Calculated properties

In$_2$Al$_2$PSbAs$_2$ in Cmm2, #35 by GGA-PBEsol → bulk modulus 62 GPa
SrZnO2 in P3121 by rigid-ion Morse (force field) → bulk modulus 86 GPa